Simulation summary

beta-mercurous molybdate (uniaxial strain ε = +1.6% along [001]) was studied in HSE06@PBE, where its calculated Eg^dir equals 2.931 eV.

Within vdW-DF-cx, MoTiTe4 in P4/mmm, tetragonal ((001) biaxial strain, ε = +1.5%) is found to have a D(E) averaged from about 0.2 eV below to about 0.2 eV above EF of 1.118 states/eV per atom, a spin polarization ratio near the Fermi energy of 5.76 % and a largest atomic spin magnetic moment of 1.291 μ_B.

Within r2SCAN+rVV10, L12 PdFe3 (FM) is found to have a calculated bandgap of 0.00 eV.

Ga2Al3As5 in I-4m2, tetragonal (at p = 6 GPa) was studied in r2SCAN, where its hole eff. mass (directional harmonic avg.) equals 0.236 m_e.

Within PBE+U, Y3CrO6 in Cmc2_1, orthorhombic is found to have a formation enthalpy of -3.52 eV per atom.

Within PBE+U, Sr3CoV2O9 in P-3m1, trigonal is found to have a lattice parameter a of 5.530 Å and a lattice parameter c of 6.815 Å.

Within PET-OMat-S (machine-learned potential), Re3Co5 in Pmm2 is found to have a volume of 12.5 Å3/atom.

CdZnSe2 in P3m1, trigonal was studied in LDA, where its total-energy difference E − E_P-4m2 equals 14.12 meV atom⁻¹.

Within LDA, Ga3Al3NAs5 in Pmm2, orthorhombic is found to have a volume of 20.3 Å3/atom.

Within rSCAN, MgInP2C2 in Pmm2 (remark: doubtful) is found to have a D(E) averaged from about 0.2 eV below to about 0.2 eV above EF of 0.270 states/eV per atom.

A sheet of HfZrSe4 (+2% uniaxial strain along the shortest lattice vector) was studied in PET-MAD-S 1.6 (machine-learned potential) (remark: without LO-TO splitting), where its maximum zone-center phonon frequency (no LO-TO splitting) equals 239 cm^-1.

W6RhPt in P4/mmm, tetragonal was studied in MACE-MPA-0 (machine-learned potential), where its bulk modulus B equals 283 GPa.